Compound & Space group & Theory & Remark & Energy of mixing from RuPd2NiGe2 and RuPd2PtGe2 in the P-4m2 structure [meV/atom] \\
\hline
Ru2Pd4NiPtGe4 & I-42m & vdW-DF3-opt1 & doubtful: the cell and its end members may not have kept one structure & 8.487 \\